Within transition-state theory on optB88-vdW//r2SCAN+rVV10 (no better than guessing on published processes), the initial uptake of tricarbonyl(trimethylenemethane)ruthenium after the inhibitor aniline (100 Pa; a full layer wherever it stays) on bare Ru(0001) versus dried amorphous SiO2, with strained, exposed Si and 1.4 free OH per nm² (at 10 Pa precursor) (remark: r2SCAN+rVV10 missed its lab check on sticking probabilities; first steps on ideal surfaces, not a film's selectivity; one patch of a glass that a learned potential made; the slab has a lower form; this approach missed its lab check on selectivity; uptake on Ru(0001) may be too high; uptake on dried SiO2 may be too high) is found to have a log10 of the uptake rate on Ru(0001) over that on dried SiO2 (150 °C) of 10.0.